AlMo3 (space group Pm-3n, no. 223), Mg substituting for Al; DFT (r2SCAN); relaxation volume in a 216-site supercell 2.2 Å^3; nearest defect atom–Mo distance 2.79 angstrom; Bader charge of the Mg defect atom 1.55 e
hydrogenated amorphous silicon carbide (a-SiC:H, 42 at.% H, Si40C44H60 cell), one H2 molecule; PBE0-D3(BJ) on r2SCAN+rVV10 geometries (remark: not checked against measurements; the glass is a bond-switching model); solution energy at the most stable site (relative to the free gas, negative if bound, median of 5 cells) -0.13 eV